Computed values

We ran r²SCAN+U on double perovskite Ca₂MnReO₆ (P2₁/c) and found that its mean Bader charge on calcium atoms is 1.61 e, its mean Bader charge on manganese atoms is 1.58 e, its mean Bader charge on rhenium atoms is 2.80 e and its mean Bader charge on oxygen atoms is -1.27 e.
When HfZrSnC (P3̄m1) is calculated with r²SCAN, the mean Bader charge on hafnium atoms is 1.65 e, the mean Bader charge on zirconium atoms is 1.60 e, the mean Bader charge on tin atoms is -1.00 e and the mean Bader charge on carbon atoms is -2.25 e.
When V₆SnSb (Pm3̄) is calculated with r²SCAN, the mean Bader charge on vanadium atoms is 0.43 e, the mean Bader charge on tin atoms is -1.21 e and the mean Bader charge on antimony atoms is -1.36 e.
We ran r²SCAN+rVV10 on SrRhSn (P4/nmm) and found that its mean Bader charge on strontium atoms is 1.30 e, its mean Bader charge on rhodium atoms is -0.85 e and its mean Bader charge on tin atoms is -0.45 e.
We ran r²SCAN+rVV10 on Tl₅Se₂I (I4/mcm) and found that its mean Bader charge on thallium atoms is 0.47 e, its mean Bader charge on selenium atoms is -0.90 e and its mean Bader charge on iodine atoms is -0.58 e.
We ran r²SCAN on GeIrO₄ (Cmmm) and found that its mean Bader charge on germanium atoms is 2.53 e, its mean Bader charge on iridium atoms is 1.87 e and its mean Bader charge on oxygen atoms is -1.10 e.
We ran r²SCAN on Na2MnTi2Se6 (C2/m) and found that its mean Bader charge on sodium atoms is 0.86 e, its mean Bader charge on manganese atoms is 1.19 e, its mean Bader charge on titanium atoms is 1.77 e and its mean Bader charge on selenium atoms is -1.07 e.
When CuGa₂ (Fm3̄m) is calculated with r²SCAN, the mean Bader charge on copper atoms is -0.49 e and the mean Bader charge on gallium atoms is 0.25 e.